Computed values

According to DFT (r2SCAN), the (101) surface of Th2Ga (space group I4/mcm) (9.1 Å film) has a surface energy of 1.26 J/m².
According to DFT (PBEsol), the (100) face of tetragonal ZrO2 (film 3.6 angstroms in thickness) has a calculated smallest direct gap of 3.639 eV. Experiment gives ZrO2 (tetragonal, P42/nmc) a smallest direct gap of 5.87 eV (film, nanostructure, 5 nm layers in Al2O3 nanolaminate, Al2O3 absorption subtracted, optical transmission and reflection).
According to rev-vdW-DF2, substitutional C on the N site (site 2 of 3) in Ti5NbN6 (space group P-3m1) (C doping level: 16.7%) has a density of states within about 0.4 eV of the Fermi level of 0.396 states/eV per atom.
At the DFT (PBEsol) level, substitutional P on the Se site (next to 1 Mg and 3 Zn) in MgZnSe2 (space group P3m1) (1-in-18 doping, with -0.8% equibiaxial strain parallel to (0001)) shows a substitution energy of 2.28 eV.
At the DFT (PBEsol) level, a neutral Sb-site vacancy in NaSb2 (space group Fd-3m) (48-atom host supercell, Sb-rich regime) (remark: doubtful: the cell's symmetry or starting geometry may have kept it from a lower structure) shows a formation energy of 0.74 eV.
At the MACE-MPA-0 (machine-learned potential) level, a neutral Ga interstitial in GaInAsSb (space group R3m) (28-atom cell, from the pure elements) shows a formation energy of 1.33 eV.
At the DFT (PBEsol) level, HfNi5 (space group F-43m) shows a lattice constant a of 6.579 Å. When HfNi5 (F-43m) is measured, a = 6.69 Å (fcc).
According to PET-OMat-S (machine-learned potential), Ga substituting for Hg in HgZn2SeTe2 (space group Cm) (under +4.5% of biaxial strain in the (10-10) plane (on the ordered crystal's own axes), 1 in 4) has a substitution energy of -0.17 eV.
According to LAK, the (11-20) face of GaAlNP (space group P3m1) (film 7.0 angstroms in thickness) has an ionization energy of 5.66 eV.
At the DFT-LDA level, a neutral As-site vacancy in luzonite-type In3GaAs4 (space group P-43m) (32 atoms per supercell, pure elements as reference) shows a formation energy of 2.57 eV.
According to PET-OMat-S (machine-learned potential), a neutral Bi-site vacancy in tetragonal Bi2Pd (27-atom host supercell, Pd-rich regime) (remark: doubtful: it includes the strain energy of another functional's geometry) has a formation energy of -0.07 eV.
At the GLLB-SC level, the (110) face of 3C-SiC (H-passivated thin film, t = 7.7 Å) shows a calculated smallest direct gap of 3.672 eV. Experimentally, bulk SiC (3C, F-43m) has a smallest direct gap of 6.0 eV (298 K).
At the PBE+D3(BJ) level, a sheet of TiSn2Se6 (space group C2/m) (2 layers) shows a work function of 5.63 eV.
At the revPBE level, the (010) face of Si2GeSn (space group Cm) (film 5.1 angstroms in thickness) shows a density of states within about 0.2 eV of the Fermi level of 0.455 states/eV per atom.
At the DFT (PBEsol) level, GaIn3Sb4 (space group Pmm2) shows a lattice constant a of 4.532 Å, a lattice constant b of 9.093 Å, a lattice constant c of 6.419 Å, a density of 5.657 g/cm³, a mean distance to the nearest neighbour of 2.739 Å and a mean distance from Sb to its 4 nearest neighbours of 2.781 Å.
At the MACE-MPA-0+D3(BJ) (machine-learned potential) level, K2NaTaNb2O9 (space group Pm) shows a formation energy of -2.71 eV per atom.
At the DFT (PBEsol) level, Al3InGa4Sb8 (space group P1) shows an energy of mixing from InGaSb2 and AlGaSb2 in the Cm structure of 1.968 meV/atom.
At the DFT-LDA level, Nb3Al8 (space group C2/m) shows a density of states within about 0.4 eV of the Fermi level of 0.432 states/eV per atom.
At the DFT-LDA level, In16Se11S (space group Pm) shows a density of 6.276 g/cm³, a mean distance to the nearest neighbour of 2.680 Å, a lattice constant a of 12.10 Å, a lattice constant b of 4.074 Å, a lattice constant c of 14.70 Å and a β of the conventional cell of 90.10 °.
At the r²SCAN+D3(BJ) level, InGaS2 (space group P6_3mc) shows a lattice constant a of 3.713 Å, a lattice constant c of 16.01 Å, a density of 4.319 g/cm³, a mean distance to the nearest neighbour of 2.428 Å and a mean spacing of the layers of 8.006 Å.
At the DFT (PBE) level, the (100) surface of Pb3Se2Te (space group Immm) (6.7 Å film) shows a mean distance to the nearest neighbour of 3.031 Å, a distance between the film's outermost nuclei of 4.604 Å and a shortest distance between two atoms of 2.979 Å.
According to DFT (PBEsol), a neutral Se-on-Ni antisite defect in millerite-type NiSe (supercell size: 30 atoms) has a mean outward shift of the defect site's first shell of neighbours of 0.142 Å and a largest shift of a host atom of 0.245 Å.
At the rigid-ion Morse (force field) level, TiSnSi2O8 (space group P3m1) shows a volume of 21.2 Å³ per atom.
At the DFT (PBEsol) level, InAuNiSn (space group P3m1) shows a formation energy of -0.24 eV per atom.
At the DFT (r2SCAN) level, substitutional Sc on the Ba site in cotunnite-type BaH2 (1 of 8 replaced) shows a calculated widest gap near the Fermi level of 2.337 eV and a calculated gap between filled and empty levels of 0.146 eV.
According to PET-MAD-S 1.6 (machine-learned potential), substitutional B on the C site in Si2CGe (space group R3m) (1 of 7 replaced) has a substitution energy of -1.09 eV.
At the DFT (PBE) level, a neutral Ga-site vacancy (site 1 of 3) in InGa3O6 (space group Cm) (supercell size: 30 atoms) shows a mean outward shift of the defect site's first shell of neighbours of 0.309 Å and a largest shift of a host atom of 0.773 Å.
At the DFT (PBEsol) level, the (010) surface of ZrTiSi2 (space group P21/m) (5.5 Å film) shows a surface energy of 2.06 J/m².
At the DFT (PBE) level, the (11-20) face of w-BN (space group P6_3mc) (film 11.5 angstroms in thickness) shows an ionization energy of 6.70 eV.
At the DFT (PBE) level, the (010) face of TaNb3O8 (space group Cmmm) (film 7.0 angstroms in thickness) shows a mean distance to the nearest neighbour of 1.949 Å, a distance between the film's outermost nuclei of 6.566 Å and a shortest distance between two atoms of 1.876 Å.
According to r²SCAN+rVV10, Cs3TlSn2Cl12 (space group P-4m2) has a volume of 29.3 Å³ per atom.
At the DFT (PBEsol) level, a neutral O vacancy (4-fold site) in Y2Hf2O7 (space group C2/m) (33-atom cell) shows a mean outward shift of the defect site's first shell of neighbours of 0.019 Å and a largest shift of a host atom of 0.152 Å.